{"formula": "charge-compensated Y-doped tetragonal ZrO2 (P42/nmc) with Y on 6.25% of cation sites and vacancies on 1.56% of O sites", "case": "lattice-matched to the polar phase's (001) plane under -3% biaxial strain, own minimum-energy orientation, cation disorder from a single Zr30Y2O63 SQS", "xc": "r²SCAN+rVV10", "remark": "this method missed its lab check", "energy relative to the polar orthorhombic Pca2_1 film [meV per formula unit]": -35.8}
{"formula": "ZB indium phosphide", "case": "indium vacancies, charge state -3, free-carrier scattering neglected", "xc": "r²SCAN + T-matrix and Boltzmann transport", "remark": "this method missed its lab check on dopants that give free carriers; the defect's scattering is probably a little low; the change in the bonds probably reaches beyond the atoms calculated; rough, as it's largely extrapolated to long waves; a lower structure may have been missed; this charge state may not be the stable one", "lattice thermal conductivity (LTC) with 1 × 10^21 defects/cm^3 at room temperature [W/(m K)]": 5.63}
{"formula": "aqueous [Co(C2H4NO2)(H2O)4]²⁺", "case": "octahedral, singlet, ligand bound by 1 amine N and 1 carboxyl O; ligand, in any protonation state: glycinate", "xc": "B3LYP-D4/C-PCM with 12 explicit outer waters", "average Co–O bond distance for coordinated carboxy groups [Å]": 1.878, "mean coordination bond length ⟨Co–N(amine)⟩ [Å]": 1.925, "mean bond length ⟨Co–O_w⟩ [Å]": 1.935, "number of hydrogen bonds donated to outer-sphere water molecules": 9, "hydrogen-bond number N_HB (donor: outer waters, acceptor: solute)": 2}
{"formula": "ditantalum silicide", "sg": "I4/mcm, #140", "case": "0.2 at% Ta above stoichiometry", "xc": "PBEsol + transition-state theory with r²SCAN vibrations", "remark": "the same calculation in r2SCAN missed its lab check on diffusion in compounds; a lower path may exist", "in-plane (basal) diffusion activation energy Q of Si at 300 °C (net atomic transport, not tracer) [eV]": 5.53, "common logarithm of the basal-plane net-transport diffusivity (not the tracer value) of silicon in cm²/s at 100 °C": -75.0, "common logarithm of the basal-plane net-transport diffusivity (not the tracer value) of silicon in cm²/s at 300 °C": -48.9, "common logarithm of the basal-plane net-transport diffusivity (not the tracer value) of silicon in cm²/s at 400 °C": -41.7}
{"formula": "InGaZnO4 (amorphous)", "case": "In atom (bonded to 5 O and 1 H; to 6 O without the defect; 1.94 Å from the defect) at an O vacancy holding one H (charge +1; as H on metal; the missing O was bonded to 3 In and 1 Zn; nearest metals Zn at 2.1 Å, In at 2.1 Å, In at 2.6 Å, In at 2.8 Å and Ga at 3.0 Å)", "xc": "HSE06 on r²SCAN geometries", "remark": "such values missed their lab check, which had only other elements; a learned potential made the glass; the structure isn't a minimum in HSE06", "¹¹⁵In quadrupolar coupling constant C_Q [MHz]": -247}
{"formula": "niobium-doped monoclinic Hf0.5Zr0.5O2, S.G. P21/c, cation-site fractions 12.5% Nb and 3.12% compensating vacancies", "case": "0 GPa, Zr14Hf13Nb4O64 quasirandom supercell, single configuration", "xc": "LDA", "average clamped static dielectric constant": 19.5, "minimum principal value of the static relative permittivity tensor at fixed strain": 16.0, "median principal value of the static relative permittivity tensor, constant strain": 20.5, "largest principal low-frequency dielectric constant, clamped (fixed strain)": 22.0}
{"formula": "reaction Ru(acac)2(CO)2* → Ru(CH3C(O)CHC(CH2)O)(acac)(CO)2* + H* on Ru(10-15)", "case": "acac: acetylacetonate", "xc": "harmonic transition-state theory on RPBE//rev-vdW-DF2", "remark": "the reactant is unbound in this method, so this means little", "decadic logarithm of the forward rate coefficient in s⁻¹ at 200 °C": 7.9, "decadic logarithm of the forward rate coefficient in s⁻¹ at 300 °C": 8.7, "decadic logarithm of the forward rate coefficient in s⁻¹ at 400 °C": 9.2}
{"formula": "gaseous NMe2Pr", "case": "name: N,N-dimethylpropylamine", "xc": "binary-encounter-Bethe (BEB) theory on Hartree-Fock orbitals with an ωB97M-V threshold", "peak value of the total electron ionisation cross-section Q_ion [Å²]": 15.9}
{"formula": "gaseous V(SiH3)Cl3⁺", "case": "triplet, rearranged, cation of: trichloro(silyl)vanadium", "xc": "ωB97M-V//ωB97X-D3(BJ)", "remark": "the singlet is spin-contaminated, so the true gap is probably about twice this", "relative electronic energy of the singlet (triplet = 0) [eV]": 0.32}
{"formula": "rupture of the Si(OH)-Si backbond by HF2⁻ in an aqueous medium at a dimer of Si(100) modeled as a Si9 cage with H termination", "case": "microsolvated by 3 extra waters, 1 mol/L etchant, associative route", "xc": "ωB97M-V/C-PCM//B3LYP-D4", "remark": "this method missed its lab check", "Gibbs free energy of the product complex relative to the separated reactants at 25 °C [kJ/mol]": -66.8}
{"formula": "an isolated pair of neutral Na and Ir atoms", "case": "lowest electronic state found, relative to the separate atoms", "xc": "scalar-relativistic MP2", "remark": "not checked against measurements", "interaction energy ΔE_int at 0.45 Å [eV]": 1717.7, "interaction energy ΔE_int at 0.5 Å [eV]": 1247.7, "interaction energy ΔE_int at 0.6 Å [eV]": 683.7, "interaction energy ΔE_int at 0.7 Å [eV]": 399.9, "interaction energy ΔE_int at 0.8 Å [eV]": 245.9}
{"formula": "reaction Mo((CH3)3CN)2(N(CH3)2)2* → Mo((CH3)3CN)(N(CH3)2)2* + (CH3)3CN* on Mo(110) precovered with 9.1 NH per nm²", "case": "cell cross-section 1.75 nm^2", "xc": "harmonic transition-state theory on r²SCAN+rVV10//rev-vdW-DF2", "remark": "the same calculation in rev-vdW-DF2 missed its lab check on clean surfaces' barriers; it may split as it lands; the layer rearranges into a higher form than its reference, and a lower one may exist; may be too fast, as any rise to the separated fragments isn't counted", "decadic logarithm of the forward rate coefficient in s⁻¹ at 200 °C": -4.6, "decadic logarithm of the forward rate coefficient in s⁻¹ at 300 °C": -2.8, "decadic logarithm of the forward rate coefficient in s⁻¹ at 400 °C": -1.5}
{"formula": "amorphous In-Ga-Zn-O (In:Ga:Zn = 1:4:1)", "case": "Ga atom (bonded to 4 O at 1.81 to 1.89 Å) (the higher in coupling of 2 such), melt-quench model no. 2, without defects", "xc": "r²SCAN with semicore states", "remark": "such values missed their lab check; a learned potential made the glass", "⁷¹Ga quadrupole coupling C_Q (eQV_zz/h) [MHz]": 14.2}
{"formula": "β-silicon nitride", "sg": "P63/m, #176", "case": "Va_N-H_i, charge -1, spin 1/2, on the N site with 3 Si at a mean 1.74 Å, about C1 symmetry, nucleus: N with 3 Si at 1.71 to 1.77 Å, 3.91 Å from the atom with the most spin", "xc": "HSE06", "remark": "this charge is never the stable one", "p contribution to the site's PAW-sphere spin magnetisation [electrons]": 0.023}
{"formula": "Au_4 cluster on the clean GaAs(110) surface", "case": "lowest total energy among the structures sampled, no cluster-surface reaction", "xc": "r²SCAN+rVV10", "remark": "this method missed its lab check; the flat form isn't level", "E_b/n relative to isolated adatoms (positive = attractive) [eV]": 0.59, "dissociation energy for loss of one atom as an isolated adatom [eV]": 0.63, "E_f/atom, referenced to the bulk metal [eV]": 0.76, "E_b = (E_slab + n E_atom − E_cluster/slab)/n [eV]": 3.06, "binding energy relative to separate adsorbed clusters of 2 and 2 atoms (positive if bound) [eV]": 0.45}
{"formula": "α-cristobalite SiO2(101) surface with 4.9 single silanol groups per nm²", "case": "Al atom (in C3H9AlNO; bonded to O and N, and to 2 O of the surface) of the adsorbed product of the step O-AlMe(OiPr)* + NH3 → O-Al(NH2)(OiPr)* + CH4 (earlier: AlMe2(OiPr) monomer binds at O-H and loses Me as CH4), adsorbed at an areal density of 0.61/nm²", "xc": "r²SCAN on r²SCAN+rVV10 geometries", "remark": "the product may have lower forms", "Al Bader charge (ground state) [e]": 2.46, "final-state Bader charge of Al, including the core-hole charge [e]": 2.90, "extra electrons in the adsorbate's Bader volumes with the core hole relative to the ground state (overestimate of charge transfer)": 0.26}